When SrLaAl2O6 [No. 123] is calculated with SevenNet-l3i5 (machine-learned potential), the cell volume per atom is 11.2 Å3/atom.